monoclinic Ga<sub>3</sub>In<sub>3</sub>As<sub>5</sub>P in Cm by DFT-HSE06 (remark: doubtful: it includes the strain energy of another functional's geometry) → ΔE<sub>mix</sub> vs. R3m InGaAs<sub>2</sub> and R3m InGaP<sub>2</sub> 9.472 meV/atom
In3Ga3As2P4 in Cm by PBE+D3(BJ) (remark: doubtful: it includes the strain energy of another functional's geometry) → ΔE<sub>mix</sub> vs. R3m InGaAs<sub>2</sub> and R3m InGaP<sub>2</sub> 3.911 meV/atom